Computed values

## isolated neutral Li–Sb atom pair, lowest electronic state found, positive if the Sb end is positive
scalar-relativistic r²SCAN results
dipole moment with the atoms 0.1 Å apart: -0.08 D
dipole moment with the atoms 0.125 Å apart: -0.11 D
dipole moment with the atoms 0.15 Å apart: -0.11 D
dipole moment with the atoms 0.2 Å apart: -0.04 D
dipole moment with the atoms 0.25 Å apart: -0.13 D
dipole moment with the atoms 0.3 Å apart: -0.18 D

## gaseous RuH(CO)2, name: dicarbonylhydridoruthenium
ωB97M-V without VV10//ωB97X-D3(BJ) results
permanent dipole moment: 1.97 D

## gaseous InMe2(NH2), name: amidodimethylindium
ωB97M-V without VV10//ωB97X-D3(BJ) results
permanent dipole moment: 0.41 D

## isolated neutral Zr–Xe atom pair, lowest electronic state found, positive if the Xe end is positive
scalar-relativistic r²SCAN results
dipole moment with the atoms 0.8 Å apart: 2.11 D
dipole moment with the atoms 0.9 Å apart: 3.08 D
dipole moment with the atoms 1 Å apart: 2.77 D
dipole moment with the atoms 1.1 Å apart: 2.39 D
dipole moment with the atoms 1.2 Å apart: 1.68 D
dipole moment with the atoms 1.3 Å apart: 1.08 D

## gaseous IrBr, name: iridium monobromide
ωB97M-V without VV10//ωB97X-D3(BJ) results
permanent dipole moment: 3.26 D

## gaseous TaCl3(OtBu), name: (tert-butoxo)trichlorotantalum
ωB97M-V without VV10//ωB97X-D3(BJ) results
permanent dipole moment: 4.28 D

## gaseous Al(iPr-amd)(C2H5)2, iPr-amd: N,N'-diisopropylacetamidinate
PBE0-D3(BJ) results
total dipole moment: 3.61 D
HOMO level: -6.18 eV
calculated E<sub>LUMO</sub> − E<sub>HOMO</sub>: 5.81 eV
zero-point energy: 982.6 kJ/mol
S° at 298 K: 626 J/(mol K)

## an isolated pair of neutral Be and Sb atoms, lowest electronic state found, positive if the Sb end is positive
scalar-relativistic r²SCAN results
dipole moment with the atoms 0.125 Å apart: 2.79 D
dipole moment with the atoms 0.15 Å apart: -0.55 D
dipole moment with the atoms 0.2 Å apart: 0.04 D
dipole moment with the atoms 0.25 Å apart: 0.13 D
dipole moment with the atoms 0.3 Å apart: -0.03 D
dipole moment with the atoms 0.35 Å apart: -0.38 D

## gaseous GaCl3(NMe3)
PBE0-D3(BJ) results
permanent dipole moment: 6.59 D
energy of the highest occupied molecular orbital: -8.50 eV
calculated ΔE<sub>HOMO</sub>-LUMO: 7.87 eV
ZPE: 336.6 kJ/mol
standard molar entropy S°_m(298 K): 440 J/(mol K)
harmonic wavenumber of the most intense infrared absorption: 413 cm^-1

## isolated neutral C–P atom pair, lowest electronic state found, positive if the P end is positive
scalar-relativistic r²SCAN results
dipole moment with the atoms 1.3 Å apart: 0.80 D
dipole moment with the atoms 1.4 Å apart: 0.83 D

## gaseous Sn(acac)2, name: bis(acetylacetonato)tin
ωB97M-V without VV10//ωB97X-D3(BJ) results
permanent dipole moment: 3.80 D

## an isolated pair of neutral C and Ag atoms, lowest electronic state found, positive if the Ag end is positive
scalar-relativistic r²SCAN results
dipole moment with the atoms 1.6 Å apart: 2.62 D
dipole moment with the atoms 1.8 Å apart: 3.23 D